| Crystal | Symmetry | Theory | Remark | Result |
|---|---|---|---|---|
| Ru1 Si1 Sm1 | P4/nmm | r2SCAN meta-GGA | - | root-mean-square displacement of samarium along the c axis at 298 K 0.084 Å; rms displacement of Sm perpendicular to c at 298 K 0.088 Å; root-mean-square displacement of ruthenium along the c axis at 298 K 0.097 Å; rms displacement of Ru perpendicular to c at 298 K 0.060 Å; root-mean-square displacement of silicon along the c axis at 298 K 0.093 Å; rms displacement of Si perpendicular to c at 298 K 0.075 Å |
| Ba2 O7 Ta2 | Imma | r2SCAN meta-GGA | has imaginary modes | optical permittivity ε_opt 4.54; optical refractive index 2.13; birefringence Δn 0.023; normal-incidence reflectance below the band gap 0.131; electronic polarizability 21.1 Å³ per formula unit; highest LO frequency of the IR-active modes 716 cm⁻¹ |